Computed values

[GGA-PBEsol] Si2N2O (space group Cmc21), (110) surface, 9.4 Å film: calculated band gap = 3.64 eV
[GGA-PBEsol] Al1 Ga1 N2 (space group P4/mmm, #123): calculated band gap = 1.05 eV
[HSE06@PBE] S3 Se1 Sn2 (space group P21/m, #11): calculated band gap = 1.64 eV
[HSEsol] zinc-blende SiGe: calculated band gap = 1.10 eV; vs experimental value: Si0.5Ge0.5 (alloy, amorphous): optical gap 1.43 eV (film, hydrogenated a-Si,Ge:H, about 50 at.% Ge, magnetron sputtered, Tauc plot)